Calculations on CaIrVO6 in C2/c, No. 15 with r2SCAN shifted to the HSE06 gap yield a refractive index at 8° from [001] at a wavelength of 589 nm of 2.57, a refractive index for 589 nm light polarised at an angle of 17° to the a-axis of 3.73 and a n (λ = 589 nm, E at 14° to b) of 3.99.

With r2SCAN+U shifted to the HSE06 gap, we obtain for Cu3CoF8 in P1, No. 1 a n (λ = 589 nm, E at 10° to b) of 1.58, a refractive index at 589 nm for light polarized almost perpendicular to the bc plane of 1.66 and a 589 nm index of refraction with vibration direction nearly normal to (001) of 1.82.

Calculations on Cs2SrAs2O7 in C2/c, No. 15 with r2SCAN shifted to the HSE06 gap yield a 589 nm index of refraction with vibration direction nearly normal to (001) of 1.67, a refractive index for 589 nm light polarised at an angle of 7° to the a-axis of 1.70 and a refractive index along the b axis at 589 nm of 1.71.

With r2SCAN+U shifted to the HSE06 gap, we obtain for Fe(NH3)2PO4 in Pnma, No. 62 a refractive index along the a axis at 589 nm of 1.72, a refractive index along the b axis at 589 nm of 1.78 and a refractive index along the c axis at 589 nm of 1.72.

With r2SCAN+rVV10 shifted to the HSE06 gap, we obtain for NaTlBr2 in R-3m, No. 166 a refractive index at 589 nm (E ⊥ c) of 2.03 and a refractive index along the c axis at 589 nm of 2.11.

Calculations on NdErSe3 in Cmcm with r2SCAN+rVV10 shifted to the HSE06 gap yield a refractive index along the a axis at 589 nm of 3.26, a refractive index along the b axis at 589 nm of 3.06 and a refractive index along the c axis at 589 nm of 3.00.

With r2SCAN+U+rVV10 shifted to the HSE06 gap, we obtain for Cr3SeI4Cl3 in P3m1, No. 156 a refractive index at 589 nm (E ⊥ c) of 3.02 and a refractive index along the c axis at 589 nm of 2.63.

Calculations on Li3Ni2RuO6 in C2/m, No. 12 with r2SCAN+U shifted to the HSE06 gap yield an index of refraction at 589 nm for light polarized perpendicular to the ab-plane of 2.42, a refractive index along the b axis at 589 nm of 3.25 and a refractive index along the a axis at 589 nm of 3.41.